DFT results

crystal & space group & theory & result \\
\hline
CsCr(CO3)2 & R-3 & r2SCAN+U & mean Cs on-site force constant 38 N/m; mean Cr on-site force constant 363 N/m; mean C on-site force constant 872 N/m; mean O on-site force constant 406 N/m \\
Pt3In7 & Im-3m & r²SCAN & mean Pt on-site force constant 130 N/m; mean In on-site force constant 93 N/m \\
Cu2MnTe2 & F-43m & r²SCAN & mean Cu on-site force constant 63 N/m; mean Mn on-site force constant 56 N/m; mean Te on-site force constant 114 N/m \\
Ba2CuAuO4 & P4/mmm & r²SCAN & mean Ba on-site force constant 104 N/m; mean Cu on-site force constant 205 N/m; mean Au on-site force constant 228 N/m; mean O on-site force constant 119 N/m \\
BaCF & C2/m & r²SCAN & mean Ba on-site force constant 95 N/m; mean C on-site force constant 458 N/m; mean F on-site force constant 51 N/m \\
TaB2 & I41/amd & r²SCAN & mean Ta on-site force constant 266 N/m; mean B on-site force constant 241 N/m \\
MgNi2P & Pnma & r²SCAN & mean Mg on-site force constant 90 N/m; mean Ni on-site force constant 134 N/m; mean P on-site force constant 213 N/m \\
Sr2CaSe3 & P-3m1 & r2SCAN+rVV10 & mean Sr on-site force constant 82 N/m; mean Ca on-site force constant 70 N/m; mean Se on-site force constant 79 N/m \\
CsCoScSe3 & Cmcm & r2SCAN+rVV10 & mean Cs on-site force constant 32 N/m; mean Co on-site force constant 132 N/m; mean Sc on-site force constant 102 N/m; mean Se on-site force constant 108 N/m \\
SnNbS2 & P63/mmc & r²SCAN & mean Sn on-site force constant 34 N/m; mean Nb on-site force constant 306 N/m; mean S on-site force constant 177 N/m \\
InGa2MoO6 & C2/c & r2SCAN+U & mean In on-site force constant 285 N/m; mean Ga on-site force constant 352 N/m; mean Mo on-site force constant 360 N/m; mean O on-site force constant 235 N/m \\
BiRhO3 & R3c & r²SCAN & mean Bi on-site force constant 160 N/m; mean Rh on-site force constant 425 N/m; mean O on-site force constant 177 N/m \\